Calculated properties

Sr6Ca2N4Se in R3m, (0001) in-plane biaxial strain of +1.6%, no out-of-plane cell relaxation by PBEsol -> calculated energy band gap 0.32 eV
Cu2NiPbO4 in P2/m, on the lattice of Cu2NiSnO4 by PBEsol (remark: without LO-TO splitting) -> top zone-centre optical mode 712 cm⁻¹
TiRuSi in P-62m by LDA (remark: doubtful: it includes the strain energy of another functional's geometry) -> enthalpy of formation -0.85 eV/atom
NiB4 in R-3m, +2% (0001) biaxial strain by HSE06 -> frequency of the lowest Γ-point optical mode (negative values denote imaginary frequencies) 274.8 cm⁻¹
La2CoSi in R3m by LDA -> enthalpy of formation -0.41 eV/atom
GaAlSe2 in P-6m2 by r2SCAN+D3(BJ) (remark: without LO-TO splitting) -> top zone-centre optical mode 464 cm⁻¹
CrIrS in Cmcm by PBEsol+DMFT -> maximum long-time d-shell magnetic moment in the paramagnetic phase 0.273 Bohr magnetons, largest instantaneous d-shell magnetic moment 2.002 Bohr magnetons, quasiparticle mass enhancement factor m*/mb 1.211
RuIrCuAl3 in P2/m by SevenNet-0 (machine-learned potential) -> K0 131 GPa
RuPd2NiGe2 in P-4m2, +1.5% uniaxial deformation along [001], cell otherwise fixed by SOGGA -> DOS within ~0.2 eV of EF 0.796 states/eV per atom, energy relative to the unstrained structure 2.900 meV per atom, uniaxial stress (tension positive) 4.479 GPa
TaNiGe in P-6m2 by MACE-MPA-0 (machine-learned potential) -> K0 232 GPa
digallium pentatelluride in C2/m by SevenNet-0+D3(BJ) (machine-learned potential) -> K0 23 GPa
MoB4 in P63/mmc by HSE06 (remark: doubtful: it includes the strain energy of another functional's geometry) -> enthalpy of formation -0.27 eV/atom
TiGeAs in I4mm by optB88-vdW -> frequency of the lowest Γ-point optical mode (negative values denote imaginary frequencies) 106.3 cm⁻¹
tetragonal strontium titanium oxide in I4/mcm, under +1.2% shear between [110] and [001] by r²SCAN -> energy relative to the unstrained structure 0.547 meV per atom, τ 1.298 GPa
La6Zn4AlIn in I4/mmm by OFR2 -> calculated energy band gap 0.00 eV
MgPd2In3 in P6/mmm by HSEsol -> V/N 20.6 Å^3/atom
ilmenite-type magnesium metagermanate, ε_[0001] = -0.5%, uniaxial by HSE06+BSE -> 589 nm refractive index with excitonic contributions included 1.907 [expt.: unstrained MgGeO3 (phase not stated): refractive index = 1.759 (at 589 nm, greatest principal value)]
ZrNbAs in I4/mmm, +1.6% (001) biaxial strain by PET-OMAD-S (machine-learned potential) (remark: without LO-TO splitting) -> top zone-centre optical mode 240 cm⁻¹
Ti2Ru4NiAl3 in P4mm by r2SCAN+rVV10 -> V/N 13.4 Å^3/atom
Mg5O2Te3 in I-4m2 by r²SCAN -> theoretical density 3.953 g/cc, average distance from each atom to its closest neighbor 2.428 Å, lattice constant a 4.036 Å, unit cell dimension c 27.66 Å, mean bond length between the O site and its 4 nearest neighbours 2.145 Å
orthorhombic LaGaO3 in Pnma, +1.2% shear strain between [100] and [010] by HSE06+BSE -> 589 nm refractive index with excitonic contributions included 2.165
Ba2Cu3S5 in Cmmm by PBEsol -> V/N 23.0 Å^3/atom
AcLaTl2Se2S2 in P2/m by PBEsol (remark: doubtful) -> effective mass of electrons 1.13 m_0
AlTe in R-3m by PBE0 -> calculated smallest valence-to-conduction band gap at the same k-point 2.894 eV